Relaxed structures from a DFT study of W at the coincidence interface of Mo(110) with two sheets of graphene

They can include metastable forms and reference structures, such as a clean host or a free molecule. Learned potentials proposed many of the starting structures, and made any amorphous part.

A slab (C88Mo95W), relaxed in r2SCAN+rVV10 with the first 60 atoms held:
184
Lattice="1.8149 10.2666 0 -9.9819 5.1333 0 0 0 30.06" pbc="T T F"
C -5.473 10.73 9.573
C -4.086 11.024 9.614
C -4.894 8.398 9.722
C -5.863 9.403 9.737
C -6.438 11.729 9.739
C -3.52 8.694 9.757
C -3.122 10.023 9.778
C -3.699 12.345 9.825
C -6.036 13.057 9.795
C -4.665 13.352 9.801
C -5.284 7.086 10
C -2.564 7.698 10.038
C -6.088 4.4 10.061
C -4.325 6.07 10.112
C -2.96 6.374 10.145
C -7.204 9.109 10.107
C -1.772 10.313 10.148
C -7.791 11.437 10.077
C -6.99 14.052 10.092
C -4.173 2.376 10.19
C -4.732 4.732 10.185
C -8.411 5.111 10.191
C -7.046 5.419 10.156
C -6.639 6.76 10.165
C 1.209 7.289 10.248
C -1.184 7.99 10.241
C -8.188 10.099 10.226
C -3.769 3.719 10.337
C -2.386 4.034 10.342
C 0.403 4.657 10.347
C -1.989 5.363 10.343
C -0.193 6.996 10.321
C -8.987 7.451 10.337
C -7.604 7.77 10.289
C -0.783 9.33 10.274
C -1.373 11.651 10.318
C -8.371 13.76 10.276
C -1.795 1.696 10.385
C 0.005 3.324 10.447
C -0.593 5.658 10.414
C -9.383 6.122 10.379
C 0.618 9.624 10.358
C -0.797 0.695 10.466
C -1.396 3.029 10.454
Mo -7.962 4.524 12.526
Mo -5.227 4.489 12.514
Mo -3.43 7.044 12.519
Mo -6.158 7.075 12.505
Mo -7.042 9.609 12.515
Mo -7.939 12.18 12.54
Mo -2.529 12.222 12.537
Mo -1.604 1.899 12.626
Mo -2.489 4.467 12.597
Mo 0.206 4.518 12.61
Mo -8.897 7.095 12.6
Mo -0.707 7.073 12.592
Mo -4.327 9.641 12.594
Mo -1.64 9.649 12.56
Mo 1.114 9.608 12.603
Mo -5.235 12.199 12.588
C -4.474 9.816 6.486
C -3.099 10.125 6.539
C -5.455 10.824 6.479
C -5.051 12.154 6.538
C -4.876 8.488 6.58
C -2.121 9.118 6.612
C -6.829 10.516 6.56
C -7.806 11.523 6.62
C -2.698 11.453 6.636
C -3.678 12.459 6.633
C -7.404 12.853 6.637
C -6.03 13.159 6.627
C 0.805 6.083 6.736
C -0.174 7.09 6.733
C -3.897 7.484 6.673
C -2.524 7.789 6.663
C -6.248 8.184 6.687
C 0.228 8.419 6.72
C -7.229 9.19 6.684
C -0.751 9.425 6.712
C -8.381 13.858 6.74
C -5.095 3.516 6.783
C -7.445 4.217 6.763
C -6.073 4.523 6.806
C -5.671 5.852 6.831
C -4.298 6.16 6.809
C -1.547 6.785 6.768
C -6.648 6.86 6.821
C -0.351 10.751 6.824
C -1.332 11.757 6.812
C -0.793 0.788 6.926
C -2.746 2.816 6.935
C -3.725 3.823 6.899
C 0.405 4.758 6.858
C -8.421 5.222 6.866
C -3.322 5.154 6.896
C -1.948 5.46 6.89
C -8.019 6.552 6.906
C -8.596 8.886 6.85
C -7.98 15.183 6.855
C -0.39 2.118 6.997
C -1.372 3.124 7.002
C -0.968 4.454 6.953
C -8.997 7.559 6.951
Mo -6.164 3.215 14.708
Mo -3.447 3.212 14.74
Mo -7.05 5.778 14.701
Mo -4.333 5.789 14.698
Mo -2.513 8.336 14.733
Mo 0.204 8.344 14.741
Mo -7.935 8.355 14.732
Mo -5.223 8.352 14.702
Mo -8.848 10.924 14.735
Mo -6.143 10.929 14.714
Mo -3.435 10.903 14.724
Mo -0.723 10.903 14.747
Mo -7.059 13.487 14.734
Mo -0.7 3.216 14.78
Mo -9.772 5.78 14.768
Mo -1.611 5.783 14.761
Mo -1.617 1.932 16.973
Mo -7.955 4.494 16.957
Mo -5.245 4.502 16.955
Mo -2.527 4.503 16.963
Mo 0.213 4.498 16.969
Mo -8.859 7.061 16.963
Mo -6.141 7.062 16.954
Mo -3.431 7.068 16.955
Mo -0.699 7.061 16.969
Mo -7.047 9.631 16.96
Mo -4.335 9.632 16.953
Mo -1.614 9.628 16.967
Mo 1.109 9.633 16.971
Mo -7.958 12.201 16.965
Mo -5.238 12.198 16.955
Mo -2.525 12.2 16.964
Mo -6.149 3.217 19.194
Mo -3.429 3.216 19.194
Mo -0.703 3.215 19.189
Mo -9.776 5.781 19.191
Mo -7.053 5.781 19.191
Mo -4.333 5.781 19.192
Mo -1.611 5.781 19.191
Mo -7.957 8.348 19.188
Mo -5.237 8.346 19.19
Mo -2.519 8.349 19.19
Mo 0.205 8.348 19.198
Mo -8.866 10.915 19.195
Mo -6.144 10.915 19.19
Mo -3.428 10.915 19.192
Mo -0.706 10.916 19.198
Mo -7.053 13.481 19.191
Mo -1.61 1.931 21.427
Mo -7.961 4.499 21.428
Mo -5.241 4.498 21.426
Mo -2.518 4.496 21.428
Mo 0.204 4.5 21.426
Mo -8.87 7.065 21.42
Mo -6.144 7.063 21.426
Mo -3.425 7.064 21.427
Mo -0.702 7.066 21.428
Mo -7.053 9.631 21.419
Mo -4.331 9.631 21.426
Mo -1.61 9.633 21.428
Mo 1.113 9.629 21.428
Mo -7.961 12.197 21.428
Mo -5.24 12.2 21.425
Mo -2.519 12.199 21.427
W -7.961 8.347 23.538
Mo -6.151 3.209 23.555
Mo -3.427 3.216 23.555
Mo -0.696 3.219 23.563
Mo -9.769 5.791 23.558
Mo -7.055 5.785 23.562
Mo -4.329 5.781 23.556
Mo -1.612 5.783 23.555
Mo -5.245 8.343 23.563
Mo -2.517 8.349 23.556
Mo 0.208 8.354 23.553
Mo -8.869 10.908 23.561
Mo -6.153 10.905 23.559
Mo -3.427 10.914 23.556
Mo -0.703 10.918 23.555
Mo -7.053 13.48 23.559

A slab (C88Mo96W), relaxed in r2SCAN+rVV10 with the first 60 atoms held:
185
Lattice="1.8149 10.2666 0 -9.9819 5.1333 0 0 0 30.06" pbc="T T F"
C -5.473 10.73 9.573
C -4.086 11.024 9.614
C -4.894 8.398 9.722
C -5.863 9.403 9.737
C -6.438 11.729 9.739
C -3.52 8.694 9.757
C -3.122 10.023 9.778
C -3.699 12.345 9.825
C -6.036 13.057 9.795
C -4.665 13.352 9.801
C -5.284 7.086 10
C -2.564 7.698 10.038
C -6.088 4.4 10.061
C -4.325 6.07 10.112
C -2.96 6.374 10.145
C -7.204 9.109 10.107
C -1.772 10.313 10.148
C -7.791 11.437 10.077
C -6.99 14.052 10.092
C -4.173 2.376 10.19
C -4.732 4.732 10.185
C -8.411 5.111 10.191
C -7.046 5.419 10.156
C -6.639 6.76 10.165
C 1.209 7.289 10.248
C -1.184 7.99 10.241
C -8.188 10.099 10.226
C -3.769 3.719 10.337
C -2.386 4.034 10.342
C 0.403 4.657 10.347
C -1.989 5.363 10.343
C -0.193 6.996 10.321
C -8.987 7.451 10.337
C -7.604 7.77 10.289
C -0.783 9.33 10.274
C -1.373 11.651 10.318
C -8.371 13.76 10.276
C -1.795 1.696 10.385
C 0.005 3.324 10.447
C -0.593 5.658 10.414
C -9.383 6.122 10.379
C 0.618 9.624 10.358
C -0.797 0.695 10.466
C -1.396 3.029 10.454
Mo -7.962 4.524 12.526
Mo -5.227 4.489 12.514
Mo -3.43 7.044 12.519
Mo -6.158 7.075 12.505
Mo -7.042 9.609 12.515
Mo -7.939 12.18 12.54
Mo -2.529 12.222 12.537
Mo -1.604 1.899 12.626
Mo -2.489 4.467 12.597
Mo 0.206 4.518 12.61
Mo -8.897 7.095 12.6
Mo -0.707 7.073 12.592
Mo -4.327 9.641 12.594
Mo -1.64 9.649 12.56
Mo 1.114 9.608 12.603
Mo -5.235 12.199 12.588
W -0.038 3.278 5.37
C -4.423 9.739 6.462
C -3.047 10.046 6.514
C -5.404 10.746 6.452
C -5.001 12.08 6.504
C -2.477 7.712 6.649
C -4.826 8.413 6.572
C -2.074 9.043 6.586
C -6.772 10.437 6.555
C -2.648 11.377 6.632
C -7.758 11.452 6.608
C -3.628 12.382 6.618
C -7.354 12.777 6.6
C -5.976 13.08 6.592
C -7.391 4.138 6.75
C 0.859 6.027 6.746
C -0.118 7.014 6.724
C -3.847 7.407 6.671
C -6.193 8.113 6.707
C 0.279 8.342 6.688
C -7.157 9.116 6.709
C -0.7 9.349 6.694
C -8.331 13.782 6.707
C -5.045 3.435 6.789
C -6.022 4.444 6.804
C -5.622 5.773 6.844
C -4.246 6.085 6.825
C -1.506 6.709 6.78
C -6.593 6.775 6.85
C -1.292 11.678 6.849
C -3.683 3.74 6.949
C -8.362 5.14 6.88
C -3.277 5.085 6.943
C -1.915 5.401 6.939
C -7.952 6.455 6.945
C -8.531 8.815 6.946
C -0.302 10.666 6.851
C -7.936 15.104 6.864
C -0.748 0.688 6.974
C -2.721 2.734 7.004
C 0.462 4.695 6.955
C -0.343 2.028 7.136
C -1.334 3.043 7.141
C -0.924 4.388 7.063
C -8.938 7.473 7.052
Mo -6.163 3.215 14.708
Mo -3.447 3.212 14.74
Mo -7.05 5.778 14.701
Mo -4.333 5.789 14.698
Mo -2.513 8.336 14.733
Mo 0.204 8.344 14.741
Mo -7.935 8.355 14.732
Mo -5.224 8.352 14.702
Mo -8.848 10.924 14.735
Mo -6.143 10.929 14.714
Mo -3.435 10.903 14.725
Mo -0.723 10.903 14.748
Mo -7.059 13.487 14.734
Mo -0.7 3.216 14.78
Mo -9.772 5.78 14.768
Mo -1.61 5.783 14.761
Mo -1.616 1.932 16.973
Mo -7.956 4.495 16.957
Mo -5.245 4.502 16.956
Mo -2.526 4.503 16.963
Mo 0.214 4.498 16.97
Mo -8.859 7.061 16.963
Mo -6.141 7.063 16.954
Mo -3.431 7.068 16.955
Mo -0.698 7.061 16.969
Mo -7.048 9.631 16.96
Mo -4.335 9.632 16.953
Mo -1.614 9.628 16.967
Mo 1.109 9.633 16.971
Mo -7.958 12.2 16.964
Mo -5.238 12.198 16.955
Mo -2.525 12.2 16.964
Mo -6.149 3.218 19.192
Mo -3.429 3.216 19.193
Mo -0.702 3.215 19.19
Mo -9.775 5.782 19.191
Mo -7.053 5.782 19.192
Mo -4.333 5.782 19.191
Mo -1.611 5.781 19.19
Mo -7.957 8.348 19.193
Mo -5.238 8.347 19.191
Mo -2.519 8.349 19.189
Mo 0.205 8.348 19.197
Mo -8.866 10.914 19.197
Mo -6.144 10.914 19.19
Mo -3.428 10.916 19.191
Mo -0.706 10.916 19.198
Mo -7.052 13.481 19.19
Mo -1.61 1.931 21.426
Mo -7.961 4.5 21.426
Mo -5.241 4.498 21.426
Mo -2.518 4.497 21.427
Mo 0.205 4.499 21.426
Mo -8.869 7.066 21.427
Mo -6.146 7.065 21.425
Mo -3.425 7.063 21.426
Mo -0.703 7.066 21.428
Mo -7.053 9.63 21.426
Mo -4.331 9.631 21.425
Mo -1.61 9.633 21.427
Mo 1.113 9.631 21.428
Mo -7.961 12.197 21.427
Mo -5.24 12.199 21.425
Mo -2.519 12.2 21.426
Mo -6.148 3.216 23.557
Mo -3.425 3.216 23.554
Mo -0.702 3.215 23.555
Mo -9.777 5.782 23.555
Mo -7.055 5.78 23.556
Mo -4.331 5.783 23.556
Mo -1.61 5.782 23.555
Mo -7.961 8.347 23.554
Mo -5.238 8.348 23.556
Mo -2.519 8.35 23.556
Mo 0.205 8.348 23.555
Mo -8.869 10.914 23.554
Mo -6.145 10.914 23.555
Mo -3.426 10.916 23.555
Mo -0.703 10.916 23.554
Mo -7.053 13.481 23.556

A slab (C88Mo96W), relaxed in r2SCAN+rVV10 with the first 60 atoms held:
185
Lattice="1.8149 10.2666 0 -9.9819 5.1333 0 0 0 30.06" pbc="T T F"
C -5.473 10.73 9.573
C -4.086 11.024 9.614
C -4.894 8.398 9.722
C -5.863 9.403 9.737
C -6.438 11.729 9.739
C -3.52 8.694 9.757
C -3.122 10.023 9.778
C -3.699 12.345 9.825
C -6.036 13.057 9.795
C -4.665 13.352 9.801
C -5.284 7.086 10
C -2.564 7.698 10.038
C -6.088 4.4 10.061
C -4.325 6.07 10.112
C -2.96 6.374 10.145
C -7.204 9.109 10.107
C -1.772 10.313 10.148
C -7.791 11.437 10.077
C -6.99 14.052 10.092
C -4.173 2.376 10.19
C -4.732 4.732 10.185
C -8.411 5.111 10.191
C -7.046 5.419 10.156
C -6.639 6.76 10.165
C 1.209 7.289 10.248
C -1.184 7.99 10.241
C -8.188 10.099 10.226
C -3.769 3.719 10.337
C -2.386 4.034 10.342
C 0.403 4.657 10.347
C -1.989 5.363 10.343
C -0.193 6.996 10.321
C -8.987 7.451 10.337
C -7.604 7.77 10.289
C -0.783 9.33 10.274
C -1.373 11.651 10.318
C -8.371 13.76 10.276
C -1.795 1.696 10.385
C 0.005 3.324 10.447
C -0.593 5.658 10.414
C -9.383 6.122 10.379
C 0.618 9.624 10.358
C -0.797 0.695 10.466
C -1.396 3.029 10.454
Mo -7.962 4.524 12.526
Mo -5.227 4.489 12.514
Mo -3.43 7.044 12.519
Mo -6.158 7.075 12.505
Mo -7.042 9.609 12.515
Mo -7.939 12.18 12.54
Mo -2.529 12.222 12.537
Mo -1.604 1.899 12.626
Mo -2.489 4.467 12.597
Mo 0.206 4.518 12.61
Mo -8.897 7.095 12.6
Mo -0.707 7.073 12.592
Mo -4.327 9.641 12.594
Mo -1.64 9.649 12.56
Mo 1.114 9.608 12.603
Mo -5.235 12.199 12.588
W -3.284 8.425 4.988
C -4.314 9.601 6.536
C -5.304 10.617 6.468
C -4.891 11.934 6.497
C -2.928 9.911 6.577
C -6.666 10.299 6.562
C -7.639 11.3 6.619
C -2.523 11.254 6.609
C -3.503 12.24 6.594
C -7.237 12.63 6.611
C -5.866 12.938 6.582
C -7.281 3.996 6.723
C -6.104 7.957 6.725
C 0.401 8.199 6.73
C -4.719 8.264 6.669
C -1.945 8.899 6.691
C -7.067 8.961 6.707
C -0.56 9.205 6.721
C -8.212 13.636 6.719
C -4.925 3.294 6.765
C -5.906 4.299 6.789
C -8.253 4.995 6.84
C 0.973 5.857 6.769
C -6.489 6.635 6.849
C -0.002 6.858 6.78
C -3.733 7.258 6.81
C -2.35 7.561 6.794
C -0.174 10.528 6.809
C -1.162 11.542 6.795
C -7.812 14.96 6.827
C -0.622 0.565 6.907
C -2.577 2.593 6.939
C -3.559 3.598 6.916
C 0.574 4.533 6.901
C -5.504 5.621 6.86
C -4.135 5.916 6.883
C -7.855 6.326 6.911
C -1.362 6.545 6.858
C -8.429 8.659 6.878
C -0.223 1.895 7
C -1.2 2.896 7.024
C -0.795 4.228 7.007
C -3.16 4.928 6.962
C -1.772 5.234 6.973
C -8.83 7.333 6.965
Mo -6.164 3.215 14.708
Mo -3.447 3.212 14.74
Mo -7.05 5.778 14.701
Mo -4.333 5.789 14.698
Mo -2.513 8.336 14.733
Mo 0.204 8.344 14.741
Mo -7.935 8.355 14.732
Mo -5.224 8.352 14.702
Mo -8.848 10.924 14.735
Mo -6.142 10.929 14.714
Mo -3.435 10.903 14.725
Mo -0.723 10.903 14.747
Mo -7.059 13.487 14.734
Mo -0.7 3.216 14.78
Mo -9.772 5.779 14.768
Mo -1.61 5.783 14.761
Mo -1.616 1.932 16.972
Mo -7.956 4.495 16.957
Mo -5.245 4.502 16.955
Mo -2.526 4.503 16.963
Mo 0.214 4.498 16.97
Mo -8.859 7.061 16.963
Mo -6.141 7.063 16.954
Mo -3.431 7.068 16.956
Mo -0.698 7.061 16.969
Mo -7.048 9.631 16.96
Mo -4.335 9.632 16.953
Mo -1.614 9.628 16.967
Mo 1.109 9.633 16.971
Mo -7.958 12.2 16.964
Mo -5.238 12.198 16.955
Mo -2.525 12.2 16.964
Mo -6.149 3.218 19.192
Mo -3.429 3.216 19.193
Mo -0.702 3.215 19.19
Mo -9.775 5.781 19.191
Mo -7.053 5.782 19.192
Mo -4.333 5.782 19.191
Mo -1.611 5.781 19.19
Mo -7.957 8.348 19.193
Mo -5.238 8.346 19.191
Mo -2.519 8.349 19.189
Mo 0.205 8.348 19.197
Mo -8.866 10.914 19.197
Mo -6.144 10.914 19.19
Mo -3.428 10.916 19.191
Mo -0.706 10.915 19.198
Mo -7.053 13.481 19.19
Mo -1.61 1.931 21.426
Mo -7.961 4.5 21.426
Mo -5.241 4.498 21.426
Mo -2.517 4.497 21.427
Mo 0.205 4.499 21.426
Mo -8.869 7.066 21.427
Mo -6.146 7.065 21.425
Mo -3.425 7.063 21.426
Mo -0.703 7.066 21.428
Mo -7.053 9.629 21.426
Mo -4.331 9.631 21.425
Mo -1.61 9.633 21.427
Mo 1.113 9.631 21.428
Mo -7.961 12.197 21.427
Mo -5.24 12.199 21.425
Mo -2.519 12.2 21.426
Mo -6.148 3.216 23.556
Mo -3.425 3.216 23.554
Mo -0.702 3.215 23.555
Mo -9.777 5.782 23.555
Mo -7.055 5.78 23.556
Mo -4.331 5.783 23.555
Mo -1.61 5.781 23.555
Mo -7.961 8.347 23.554
Mo -5.239 8.348 23.556
Mo -2.519 8.35 23.556
Mo 0.205 8.348 23.555
Mo -8.869 10.914 23.554
Mo -6.145 10.914 23.555
Mo -3.426 10.916 23.555
Mo -0.703 10.916 23.554
Mo -7.053 13.481 23.556

A slab (C88Mo96W, net moment 5.7 μB), relaxed in r2SCAN+rVV10 with the first 60 atoms held:
185
Lattice="1.8149 10.2666 0 -9.9819 5.1333 0 0 0 30.06" pbc="T T F"
C -5.473 10.73 9.573
C -4.086 11.024 9.614
C -4.894 8.398 9.722
C -5.863 9.403 9.737
C -6.438 11.729 9.739
C -3.52 8.694 9.757
C -3.122 10.023 9.778
C -3.699 12.345 9.825
C -6.036 13.057 9.795
C -4.665 13.352 9.801
C -5.284 7.086 10
C -2.564 7.698 10.038
C -6.088 4.4 10.061
C -4.325 6.07 10.112
C -2.96 6.374 10.145
C -7.204 9.109 10.107
C -1.772 10.313 10.148
C -7.791 11.437 10.077
C -6.99 14.052 10.092
C -4.173 2.376 10.19
C -4.732 4.732 10.185
C -8.411 5.111 10.191
C -7.046 5.419 10.156
C -6.639 6.76 10.165
C 1.209 7.289 10.248
C -1.184 7.99 10.241
C -8.188 10.099 10.226
C -3.769 3.719 10.337
C -2.386 4.034 10.342
C 0.403 4.657 10.347
C -1.989 5.363 10.343
C -0.193 6.996 10.321
C -8.987 7.451 10.337
C -7.604 7.77 10.289
C -0.783 9.33 10.274
C -1.373 11.651 10.318
C -8.371 13.76 10.276
C -1.795 1.696 10.385
C 0.005 3.324 10.447
C -0.593 5.658 10.414
C -9.383 6.122 10.379
C 0.618 9.624 10.358
C -0.797 0.695 10.466
C -1.396 3.029 10.454
Mo -7.962 4.524 12.526
Mo -5.227 4.489 12.514
Mo -3.43 7.044 12.519
Mo -6.158 7.075 12.505
Mo -7.042 9.609 12.515
Mo -7.939 12.18 12.54
Mo -2.529 12.222 12.537
Mo -1.604 1.899 12.626
Mo -2.489 4.467 12.597
Mo 0.206 4.518 12.61
Mo -8.897 7.095 12.6
Mo -0.707 7.073 12.592
Mo -4.327 9.641 12.594
Mo -1.64 9.649 12.56
Mo 1.114 9.608 12.603
Mo -5.235 12.199 12.588
W -8.799 8.124 4.524
C -4.385 9.772 6.488
C -6.738 10.475 6.538
C -5.364 10.78 6.474
C -4.962 12.11 6.546
C -4.786 8.442 6.583
C -7.132 9.147 6.642
C -2.036 9.074 6.635
C -3.012 10.08 6.555
C -7.72 11.48 6.61
C -7.318 12.807 6.642
C -5.943 13.112 6.636
C 0.89 6.043 6.732
C -0.089 7.047 6.749
C -3.81 7.438 6.692
C -2.438 7.744 6.685
C -6.155 8.138 6.674
C 0.313 8.375 6.742
C -0.667 9.38 6.74
C -2.611 11.408 6.659
C -3.592 12.414 6.653
C -5.009 3.471 6.81
C -7.357 4.168 6.779
C -5.987 4.476 6.827
C 0.482 4.722 6.838
C -4.211 6.115 6.833
C -1.462 6.741 6.79
C -6.556 6.812 6.821
C -8.513 8.845 6.776
C -1.248 11.711 6.841
C -8.295 13.811 6.756
C -0.711 0.738 6.945
C -3.641 3.779 6.931
C -3.237 5.11 6.927
C -8.335 5.171 6.874
C -1.864 5.416 6.916
C -5.583 5.806 6.851
C -7.928 6.497 6.891
C -8.917 7.504 6.895
C -0.269 10.705 6.853
C -7.896 15.135 6.87
C -0.315 2.068 6.994
C -2.663 2.772 6.965
C -1.292 3.079 7.019
C -0.887 4.412 6.964
Mo -6.164 3.215 14.708
Mo -3.447 3.212 14.74
Mo -7.05 5.778 14.701
Mo -4.333 5.789 14.697
Mo -2.513 8.336 14.733
Mo 0.204 8.344 14.741
Mo -7.935 8.355 14.732
Mo -5.224 8.352 14.702
Mo -8.848 10.924 14.735
Mo -6.143 10.929 14.714
Mo -3.435 10.903 14.724
Mo -0.723 10.904 14.747
Mo -7.059 13.488 14.734
Mo -0.7 3.216 14.78
Mo -9.772 5.78 14.768
Mo -1.61 5.782 14.761
Mo -1.616 1.932 16.972
Mo -7.956 4.495 16.957
Mo -5.245 4.502 16.955
Mo -2.526 4.503 16.963
Mo 0.214 4.498 16.97
Mo -8.859 7.061 16.963
Mo -6.141 7.063 16.954
Mo -3.431 7.068 16.955
Mo -0.698 7.061 16.969
Mo -7.048 9.631 16.96
Mo -4.335 9.632 16.953
Mo -1.614 9.628 16.967
Mo 1.109 9.633 16.971
Mo -7.958 12.2 16.964
Mo -5.238 12.198 16.954
Mo -2.525 12.2 16.964
Mo -6.149 3.218 19.192
Mo -3.429 3.216 19.193
Mo -0.702 3.215 19.19
Mo -9.775 5.781 19.191
Mo -7.053 5.782 19.192
Mo -4.333 5.782 19.191
Mo -1.611 5.781 19.19
Mo -7.957 8.348 19.193
Mo -5.238 8.346 19.191
Mo -2.519 8.349 19.189
Mo 0.205 8.348 19.196
Mo -8.866 10.914 19.197
Mo -6.144 10.914 19.19
Mo -3.428 10.916 19.191
Mo -0.706 10.916 19.198
Mo -7.053 13.481 19.19
Mo -1.61 1.931 21.426
Mo -7.961 4.5 21.426
Mo -5.241 4.498 21.426
Mo -2.517 4.497 21.426
Mo 0.205 4.499 21.426
Mo -8.869 7.066 21.427
Mo -6.146 7.065 21.425
Mo -3.425 7.063 21.425
Mo -0.703 7.066 21.427
Mo -7.053 9.629 21.426
Mo -4.331 9.631 21.425
Mo -1.61 9.633 21.427
Mo 1.113 9.631 21.428
Mo -7.961 12.197 21.427
Mo -5.24 12.199 21.425
Mo -2.519 12.2 21.426
Mo -6.148 3.216 23.556
Mo -3.425 3.216 23.554
Mo -0.702 3.215 23.555
Mo -9.777 5.782 23.555
Mo -7.055 5.78 23.555
Mo -4.331 5.783 23.555
Mo -1.61 5.781 23.554
Mo -7.961 8.347 23.554
Mo -5.239 8.348 23.556
Mo -2.519 8.349 23.555
Mo 0.205 8.348 23.555
Mo -8.869 10.914 23.554
Mo -6.145 10.914 23.555
Mo -3.426 10.916 23.555
Mo -0.703 10.916 23.554
Mo -7.053 13.481 23.556
